Simulation summary

r²SCAN with spin–orbit coupling gives CsHgAuSe₂ (space group Cmme) a r²SCAN bandgap including SOC of 1.57 eV.
r²SCAN with spin–orbit coupling gives AcI₂Cl (space group Cmcm) a r²SCAN bandgap including SOC of 3.37 eV.
r²SCAN with spin–orbit coupling gives Mg₂Ga₂SeS₄ (space group P3̄m1) a r²SCAN bandgap including SOC of 0.78 eV.
r²SCAN with spin–orbit coupling predicts that Tl₂CeAg₂Se₄ (space group C2/m) has a r²SCAN bandgap including SOC of 0.45 eV.
r²SCAN with spin–orbit coupling predicts that Ba₂BiV₂O₇(PO₄) (space group P2₁/c) has a r²SCAN bandgap including SOC of 3.32 eV.
r²SCAN with spin–orbit coupling predicts that CuNbS3 (space group Pnma) has a r²SCAN bandgap including SOC of 0.51 eV.
r²SCAN with spin–orbit coupling predicts that LaInO₃ (space group Imma) has a r²SCAN bandgap including SOC of 3.38 eV.
r²SCAN with spin–orbit coupling predicts that C₁₅H₁₃N₃OS₂ (space group P1̄) has a r²SCAN bandgap including SOC of 3.29 eV.